With r2SCAN on HSE06 geometries, we obtain for a pair made of Hf on the Al site and a missing Al atom in theta-aluminum oxide (charge 0, spin 1, on the Al site with 4 O at a mean 1.77 Å and the Al site with 4 O at a mean 1.77 Å, about Cs symmetry, nucleus: O with 2 Al at 1.79 to 1.89 Å, with the most spin, mean of 2 alike) (remark: the ground state is unsure; in a test radical the isotropic part was over 25% off the all-electron value) a ¹⁷O A_iso of -49.8 MHz and an A_dip(¹⁷O) (A∥ = A_iso + 2A_dip) of -59.8 MHz. With r2SCAN on HSE06 geometries, we obtain for Sr on Hf's site next to Sr on Hf's site in HfZrO4 (space group Pc) (polar orthorhombic phase, Hf and Zr in alternate (001) planes, charge -1, spin 1/2, about C1 symmetry, nucleus: O with 1 O at 2.06 Å, 1 Hf at 2.11 Å, 1 Zr at 2.11 Å and 1 Sr at 2.28 Å, with the most spin) (remark: this charge is never the stable one; in a test radical the isotropic part was over 25% off the all-electron value) a ¹⁷O A_iso of -91.2 MHz and an A_dip(¹⁷O) (A∥ = A_iso + 2A_dip) of -89.8 MHz. Calculations on Ga on Zr's site next to Ta on Zr's site in monoclinic ZrO2 (space group P21/c) (charge -1, spin 1/2, about C1 symmetry, nucleus: O with 3 Zr at 2.14 to 2.25 Å and 1 Ta at 2.22 Å, 2.22 Å from the atom with the most spin) with HSE06 hybrid DFT yield a ¹⁷O A_iso of 3.23 MHz, an A_dip(¹⁷O) (A∥ = A_iso + 2A_dip) of -2.21 MHz, an electric quadrupole interaction constant eQV_zz/h of O-17 of -1.52 MHz, a quadrupole asymmetry parameter of 0.46, a N↑ − N↓ in the atom's Voronoi cell of 0.033 electrons and a p-orbital spin population in the atom's PAW sphere of -0.001 electrons. Calculations on Co on the La site in A-type lanthana (charge +3, spin 5/2, about Cs symmetry, nucleus: O with 1 Co at 1.80 Å and 3 La at 2.59 to 2.75 Å, 1.8 Å from the atom with the most spin, mean of 2 alike) with DD-PBE0 on HSE06 geometries (remark: a lower, rearranged state exists) yield a ¹⁷O A_iso of -13.6 MHz, an A_dip(¹⁷O) (A∥ = A_iso + 2A_dip) of 2.33 MHz, an electric quadrupole interaction constant eQV_zz/h of O-17 of 2.09 MHz and a N↑ − N↓ in the atom's Voronoi cell of 0.441 electrons. With HSE06 hybrid DFT, we obtain for a pair made of In on the Hf site and interstitial Cu in monoclinic hafnia (space group #14) (charge -1, spin 1/2, about C1 symmetry, nucleus: O with 1 Cu at 1.97 Å, 2 Hf at 2.07 to 2.12 Å and 1 In at 2.20 Å, 1.97 Å from the atom with the most spin) (remark: this charge is never the stable one) a ¹⁷O A_iso of -30.8 MHz, an A_dip(¹⁷O) (A∥ = A_iso + 2A_dip) of -12.9 MHz, an electric quadrupole interaction constant eQV_zz/h of O-17 of -2.28 MHz, a quadrupole asymmetry parameter of 0.30, a N↑ − N↓ in the atom's Voronoi cell of 0.076 electrons and an atomic s spin population ρs (PAW sphere) of 0.004 electrons. Calculations on Al on Ga's site next to Fe on Ga's site in beta-Ga2O3 (space group C2/m) (charge +1, spin 2, on the Ga site with 6 O at a mean 2.00 Å and the Ga site with 6 O at a mean 2.00 Å, about C1 symmetry, nucleus: O with 1 Fe at 1.86 Å and 2 Ga at 1.88 to 1.89 Å, 1.86 Å from the atom with the most spin) with DD-PBE0 on HSE06 geometries (remark: the ground state is unsure) yield a ¹⁷O A_iso of -6.38 MHz, an A_dip(¹⁷O) (A∥ = A_iso + 2A_dip) of -2.90 MHz, an electric quadrupole interaction constant eQV_zz/h of O-17 of 6.81 MHz and a N↑ − N↓ in the atom's Voronoi cell of 0.042 electrons. With r2SCAN on HSE06 geometries, we obtain for Al on Si's site next to interstitial H in HfSiO4 (space group I41/amd) (charge +1, spin 1/2, about C1 symmetry, nucleus: O with 1 Si at 1.63 Å and 2 Hf at 2.12 to 2.33 Å, 2.67 Å from the atom with the most spin) (remark: in a test radical the isotropic part was over 25% off the all-electron value) a ¹⁷O A_iso of -11.8 MHz and an A_dip(¹⁷O) (A∥ = A_iso + 2A_dip) of -12.9 MHz. With PBEsol on HSE06 geometries, we obtain for a pair made of Li on the Mg site and interstitial H in magnesia (charge -1, spin 1/2, about C3v symmetry, nucleus: O with 6 Mg at 2.07 to 2.14 Å and 1 H at 2.28 Å, 2.28 Å from the atom with the most spin) (remark: this charge is never the stable one) a ¹⁷O A_iso of -29.8 MHz, an A_dip(¹⁷O) (A∥ = A_iso + 2A_dip) of -6.04 MHz, an electric quadrupole interaction constant eQV_zz/h of O-17 of 0.07 MHz and a N↑ − N↓ in the atom's Voronoi cell of 0.037 electrons. Calculations on Os on the Sn site in rutile stannic oxide (space group #136) (charge +1, spin 3/2, about D2h symmetry, nucleus: O with 3 Sn at 2.05 to 2.08 Å, 3.79 Å from the atom with the most spin, mean of 4 alike) with PBEsol on HSE06 geometries yield a ¹⁷O A_iso of -4.41 MHz, an A_dip(¹⁷O) (A∥ = A_iso + 2A_dip) of -0.69 MHz, an electric quadrupole interaction constant eQV_zz/h of O-17 of 6.64 MHz and a N↑ − N↓ in the atom's Voronoi cell of 0.019 electrons. With PBEsol on HSE06 geometries, we obtain for a pair made of Mg on the Si site and S on the O site in α-quartz silicon dioxide (charge -1, spin 1/2, about C1 symmetry, nucleus: O with 2 Si at 1.61 to 1.62 Å, 3.17 Å from the atom with the most spin) a ¹⁷O A_iso of -10.9 MHz, an A_dip(¹⁷O) (A∥ = A_iso + 2A_dip) of -2.96 MHz, an electric quadrupole interaction constant eQV_zz/h of O-17 of -5.22 MHz and a N↑ − N↓ in the atom's Voronoi cell of 0.026 electrons.